DFT results

Task: estimate the TASK result for an O vacancy with added NH near the interface of amorphous HfO2 on amorphous In2O3 (0.0 Å into the amorphous HfO2 from interface 1) (remark: one site in one model; the glass itself may hold the carrier; the passivant doesn't stay bonded at the defect; the defect moves or rebonds away from this site; its depth differs with its charge; the same calculation in HSE06 missed its lab check).
Answer: transition level above valence band of amorphous In2O3 (+5/0) 0.81 eV